Computed values

| Compound | Space group | Theory | Lattice constant a [Å] | Lattice constant b [Å] | Lattice constant c [Å] |
|---|---|---|---|---|---|
| monoclinic Ca3Ni7Si2 | C2/m | DFT-PBEsol | 8.863 | 5.123 | 8.130 |